gas-phase reaction of Pt(CH$_3$)$_2$(CO)$_2$ with N$_2$H$_4$ giving the oxidative-addition product Pt(CH$_3$)$_2$(NH$_2$)$_2$(CO)$_2$ by r²SCAN-D4 on a saddle from the learned potential OrbMol-v2 (remark: not checked against measurements; DFT didn't confirm this saddle) → saddle-point electronic energy on the singlet PES relative to the reactant asymptote 294.5 kJ/mol
gas-phase insertion reaction of SiF2 with RuCl4 giving Ru(SiClF2)Cl3 by r²SCAN-D4 on a saddle from the learned potential OrbMol-v2 (remark: not checked against measurements; DFT didn't confirm this saddle; a ground state's spin is unsure) → saddle-point electronic energy on the singlet PES relative to the reactant asymptote -17.0 kJ/mol
homogeneous gas reaction Ti(CH$_3$)Cl$_3$ + SiCl$_2$ → Ti(SiCl$_3$)(CH$_3$)Cl$_2$ (bond insertion) by ωB97M-V on a saddle from the learned potential OrbMol-v2 (remark: not checked against measurements; DFT didn't confirm this saddle) → saddle-point electronic energy on the singlet PES relative to the reactant asymptote -14.4 kJ/mol
the gas-phase ligand exchange Sc(acac)3 + AlH3 → ScH(acac)2 + AlH2(acac), acac: acetylacetonate by ωB97M-V on a saddle from the learned potential OrbMol-v2 (remark: not checked against measurements; DFT didn't confirm this saddle) → saddle-point electronic energy on the singlet PES relative to the reactant asymptote -32.1 kJ/mol
gas-phase oxidative addition TaHCp2 + Si2H6 → TaH(SiH3)2Cp2 by PBE0-D3(BJ) on a saddle from the learned potential OrbMol-v2 (remark: not checked against measurements; DFT didn't confirm this saddle; strong spin-orbit coupling is left out) → electronic energy of the transition state with respect to the separated reactants, triplet pathway 86.6 kJ/mol
ligand-exchange pathway from MoH(O)$_2$Cl + AlH$_3$ to MoH$_2$(O)$_2$ + AlH$_2$Cl in the gas phase by PBE0-D3(BJ) on a saddle from the learned potential OrbMol-v2 (remark: not checked against measurements; DFT didn't confirm this saddle) → relative electronic energy of the singlet TS for step 2 of 2 (separated reactants taken as zero) -126.8 kJ/mol
vapor-phase conversion of IrH(CO)$_3$ and N$_2$O to IrH(O)(CO)$_3$ and N$_2$ via oxygen transfer by PW6B95-D3(BJ) on a saddle from the learned potential OrbMol-v2 (remark: not checked against measurements; DFT didn't confirm this saddle) → saddle-point electronic energy on the singlet PES relative to the reactant asymptote 199.0 kJ/mol
protonolysis reaction SiHCl$_3$(g) + CH$_3$C(O)OH(g) → SiHCl$_2$OC(CH$_3$)(O)(g) + HCl(g) by ωB97M-V on a saddle from the learned potential OrbMol-v2 (remark: not checked against measurements; DFT didn't confirm this saddle) → saddle-point electronic energy on the singlet PES relative to the reactant asymptote 39.6 kJ/mol